DFT results

According to r²SCAN+rVV10, the (101) surface of In2TeS4 (I4/m) (ending in S over In, S and Te) has an outward relaxation of surface S atoms relative to the slab center of 0.22 angstrom. According to HSE, the (011) facet of Pr4N2Te3 (Pnma, No. 62) (terminated by Te over Pr, from the bulk band edges) (remark: 4f levels left out) has an electron affinity (EA) of 3.54 eV.